Simulation summary

Crystal & Space group & Case & Method & Hole mobility μ$_{h}$ at 300 K along the second-highest-mobility axis (AMSET) [cm2/V·s] & Polar optical phonon (POP) fraction of intrinsic hole scattering at 300 K [%] & Fröhlich scattering rate for holes in the pristine material at 300 K [per ps] & μ$_{p}$ from AMSET at 300 K and 10¹⁹ holes/cm³ [cm2/V·s] & Electrical conductivity σ computed with AMSET for 10¹⁹ cm⁻³ hole doping at 300 K [S/cm] & Maximum p-type power factor along the best axis at 300 K from AMSET [μW/(cm K²)] \\
\hline
Cd$_{3}$I$_{5}$ & C2/m & temperature: 300, carriers: holes, doping: 19 & DFT-r2SCAN & 0.0 & 83 & 735.0 & 0.0 & 1 & 2.6 \\